First-principles data

optB88-vdW//rev-vdW-DF2 gives the reaction Rh(cod)(Cp)* → Rh(cod)* + (Cp)* on Rh(111) (cod: 1,5-cyclooctadiene) (remark: this method puts whole depositions too far uphill) a reaction energy (each species adsorbed separately) of -2.10 eV.

optB88-vdW//rev-vdW-DF2 predicts that the reaction NH3* + Cl* → NH2* + HCl* on Si-terminated PtSi(011) (axes b < a < c) (remark: not checked against measurements) has a reaction energy (each species adsorbed separately) of 1.27 eV.

RPBE//r²SCAN+rVV10 predicts that the reaction C3H8(g) → CH(CH3)2* + H* (dissociative adsorption; CH(CH3)2 goes to the Si atom and H to the C atom) at an atom of a step's edge and the lower terrace's nearest (bare Si and bare C) on bilayer-stepped 4H-SiC(0001̄), otherwise H-saturated (2.62 nm² slab cell) (remark: not checked against measurements) has an adsorption energy before reaction (negative if bound) of 0.19 eV and a reaction energy (from the separated reactants to the product) of -1.57 eV.

r²SCAN + T-matrix and Boltzmann transport gives a substitutional antimony impurity at the zirconium site in m-zirconium dioxide (+1 charge state, 1 × 10²⁰ defects per cm³, excluding phonon scattering by free carriers) (remark: this method missed its lab check on dopants that give free carriers; the defect's scattering is probably a little low; the host's anharmonic force constants fit less well than usual) a mean phonon-defect scattering rate (1.5 THz) of 13 ns⁻¹, a mean phonon-defect scattering rate (2 THz) of 110 ns⁻¹, a mean phonon-defect scattering rate (3 THz) of 50 ns⁻¹, a mean phonon-defect scattering rate (4 THz) of 52 ns⁻¹, a mean phonon-defect scattering rate (6 THz) of 62 ns⁻¹ and a mean phonon-defect scattering rate (8 THz) of 85 ns⁻¹.

RPBE//rev-vdW-DF2 gives MoNCl₃(ad) → MoCl₃(ad) + N(ad) on β-Mo₂N(001) (Mo/N-terminated) (remark: a lower path, on which other bonds change too, may exist; a much lower path may exist) an activation barrier from the adsorbed reactant of 2.04 eV.

scalar-relativistic Hartree-Fock predicts that the isolated neutral Te–Pt diatomic system (zero of energy at infinitely separated atoms, lowest electronic state obtained) (remark: not checked against measurements) has an interaction energy (0.9 Å apart) of 523.8 eV, an interaction energy (1 Å apart) of 333.0 eV and an interaction energy (1.1 Å apart) of 214.8 eV.

r²SCAN + T-matrix and Boltzmann transport predicts that a substitutional sodium impurity in diamond (carbon) (charge-neutral, N↑ − N↓ = 3) (remark: this method missed its lab check; leaves out scattering by the defect's spin or reorientation; rough, as a distortion around the defect is nearly unstable) has a lattice thermal conductivity at 300 K (1e17 defects/cm³) of 2270 W/(m K), a lattice thermal conductivity at 300 K (1e18 defects/cm³) of 2120 W/(m K), a lattice thermal conductivity at 300 K (1e19 defects/cm³) of 1510 W/(m K) and a lattice thermal conductivity at 300 K (1e20 defects/cm³) of 525 W/(m K).

HSE06 on r²SCAN geometries predicts that an In atom (bonded to 5 O; 3.83 Å from the defect) at interstitial H (charge -1; as H on metal; nearest metals In at 1.8 Å, In at 2.0 Å, In at 2.5 Å, In at 3.3 Å and In at 3.7 Å) in amorphous In2O3 (remark: such values missed their lab check, which had only other elements; a learned potential made the glass; usually not the lowest form at this charge) has a quadrupole coupling C_Q of ¹¹⁵In of 112 MHz.